With r²SCAN, we obtain for the lanthanum yttrium chloride LaYCl6 in P-6 an electron effective mass of 2.51 mₑ.